Computed values

With PBE, we obtain for Ta$_{3}$Te$_{4}$ [C2/m] an average DOS within approximately ±0.2 eV of the Fermi level of 0.509 states/eV per atom.

Calculations on HfPd$_{5}$ [F$\bar{4}$3m] with MS2 yield an average DOS within approximately ±0.2 eV of the Fermi level of 0.642 states/eV per atom.

Calculations on Fe$_{5}$Pd [P$\bar{3}$m1] with PBEsol yield an average DOS within approximately ±0.2 eV of the Fermi level of 1.056 states/eV per atom, a spin polarisation of the electronic states near the Fermi level of -57.49 % and a largest atomic spin magnetic moment of 2.781 μB.

With TPSS, we obtain for GaAlO$_{3}$ [R3m] (remark: doubtful) an average DOS within approximately ±0.2 eV of the Fermi level of 0.057 states/eV per atom.

Calculations on Mo$_{2}$Rh$_{3}$ [P$\bar{3}$m1] (at 15 GPa) with WC yield an average DOS within approximately ±0.2 eV of the Fermi level of 1.237 states/eV per atom.

Calculations on Mg2Sn2As3 [R3m] with PBEsol yield an average DOS within approximately ±0.2 eV of the Fermi level of 0.316 states/eV per atom.

With TPSS, we obtain for Pr$_{3}$InN [Pm$\bar{3}$m] an average DOS within approximately ±0.2 eV of the Fermi level of 2.807 states/eV per atom, a spin polarisation of the electronic states near the Fermi level of 80.12 % and a largest atomic spin magnetic moment of 2.012 μB.

With PW91, we obtain for AgCuIn [I4mm] an average DOS within approximately ±0.2 eV of the Fermi level of 0.249 states/eV per atom and a Fermi-surface average of v$_{F}$ of 11.92 10⁵ m/s.

With LDA, we obtain for Zr$_{2}$Al [I4/mcm] (lattice fixed to that of Zr$_{2}$Fe) an average DOS within approximately ±0.2 eV of the Fermi level of 0.975 states/eV per atom.

Calculations on Ga$_{4}$N$_{3}$As [Pmm2] with PBEsol+D3 yield an average DOS within approximately ±0.2 eV of the Fermi level of 0.087 states/eV per atom.

Calculations on Mn$_{3}$Ni$_{3}$Sn$_{2}$ [Amm2] ((001) biaxial strain, ε = +2.4%) with PBEsol yield an average DOS within approximately ±0.2 eV of the Fermi level of 0.891 states/eV per atom, a spin polarisation of the electronic states near the Fermi level of -15.14 %, a largest atomic spin magnetic moment of 2.333 μB, an elastic strain energy of 9.550 meV/atom and a ⟨σ$_{∥}$⟩ (tension positive) of 4.831 GPa.

With PBE, we obtain for CsGaOSe [Pmm2] an average DOS within approximately ±0.2 eV of the Fermi level of 0.205 states/eV per atom and a Fermi-surface average of v$_{F}$ of 3.378 10⁵ m/s.

Calculations on CsCl-type ScAg with PBE yield an average DOS within approximately ±0.2 eV of the Fermi level of 0.870 states/eV per atom and a Fermi-surface average of v$_{F}$ of 4.298 10⁵ m/s.

Calculations on ReSeTe [P$\bar{3}$m1] with PBE yield an average DOS within approximately ±0.2 eV of the Fermi level of 0.731 states/eV per atom.

Calculations on W$_{2}$CrN$_{3}$ [P$\bar{6}$m2] (at 4 GPa) with LAK yield an average DOS within approximately ±0.2 eV of the Fermi level of 0.672 states/eV per atom.

Calculations on ordered W$_{0.5}$Mo$_{0.5}$N [P$\bar{3}$m1] (+2.25% [0001]/[1$\bar{1}$00] shear strain) with PBEsol yield an average DOS within approximately ±0.2 eV of the Fermi level of 0.455 states/eV per atom and a Fermi-surface average of v$_{F}$ of 7.162 10⁵ m/s.

With SCAN, we obtain for AgCu$_{3}$Ni$_{2}$Sn$_{2}$ [Amm2] (at 16 GPa) an average DOS within approximately ±0.2 eV of the Fermi level of 0.370 states/eV per atom.

Calculations on an ultrathin sheet of MoReSe$_{4}$ with r2SCAN yield an average DOS within approximately ±0.2 eV of the Fermi level of 0.405 states/eV per atom.

Calculations on HfPtTe$_{4}$ [P2/m] with LDA yield an average DOS within approximately ±0.2 eV of the Fermi level of 0.425 states/eV per atom.

Calculations on Al$_{4}$AsPTe$_{3}$ [P$\bar{6}$m2] with r2SCAN yield an average DOS within approximately ±0.2 eV of the Fermi level of 0.207 states/eV per atom.

With LDA, we obtain for L12 Ag$_{3}$In an average DOS within approximately ±0.2 eV of the Fermi level of 0.280 states/eV per atom.

Calculations on Bi2Pd [I4/mmm] (+1.2% biaxial strain in the (001) plane) with PBEsol yield an average DOS within approximately ±0.2 eV of the Fermi level of 0.395 states/eV per atom and a Fermi-surface average of v$_{F}$ of 8.840 10⁵ m/s.

With r2SCAN+rVV10, we obtain for InBNSb [Cm] (at 1 GPa) an average DOS within approximately ±0.2 eV of the Fermi level of 0.300 states/eV per atom and a Fermi-surface average of v$_{F}$ of 7.368 10⁵ m/s.

With vdW-DF2, we obtain for RuNiBi2 [P-3m1] (+1.6% biaxial strain in the (0001) plane, other dimensions held) an average DOS within approximately ±0.2 eV of the Fermi level of 0.983 states/eV per atom, an elastic strain energy of 5.978 meV/atom and a ⟨σ$_{∥}$⟩ (tension positive) of 2.366 GPa.

Calculations on Zr$_{2}$CP [P4/mmm] with r2SCAN yield an average DOS within approximately ±0.2 eV of the Fermi level of 0.304 states/eV per atom, a Fermi-surface average of v$_{F}$ of 7.494 10⁵ m/s, a Voigt–Reuss–Hill shear modulus of 119.0 GPa, an E$_{Hill}$ of 290.7 GPa, a C$_{11}$ of 327.1 GPa and a C$_{12}$ of 127.8 GPa.

With rSCAN, we obtain for Cd2ZrHfO6 [P4/mmm] (remark: doubtful) an average DOS within approximately ±0.2 eV of the Fermi level of 0.031 states/eV per atom.

With r2SCAN, we obtain for PtAl [R-3m] an average DOS within approximately ±0.2 eV of the Fermi level of 0.245 states/eV per atom and a Fermi-surface average of v$_{F}$ of 10.46 10⁵ m/s.

With rSCAN, we obtain for CaZn$_{2}$Ga$_{2}$ [P4/nmm] an average DOS within approximately ±0.2 eV of the Fermi level of 0.312 states/eV per atom.

With PBE, we obtain for ZrV3C4 [R-3m] (on the lattice of ZrNb3C4) an average DOS within approximately ±0.2 eV of the Fermi level of 0.637 states/eV per atom.

Calculations on silicon carbide (SiC) [Fmmm] with r2SCAN yield an average DOS within approximately ±0.2 eV of the Fermi level of 0.315 states/eV per atom.

Calculations on an ultrathin sheet of NbMoS$_{4}$ (lattice fixed to that of NbMoSe$_{4}$) with PBEsol yield an average DOS within approximately ±0.2 eV of the Fermi level of 0.414 states/eV per atom.

Calculations on WTi2 [I4/mmm] (-0.75% biaxial strain in the (001) plane) with optB88-vdW yield an average DOS within approximately ±0.2 eV of the Fermi level of 1.660 states/eV per atom and a Fermi-surface average of v$_{F}$ of 2.830 10⁵ m/s.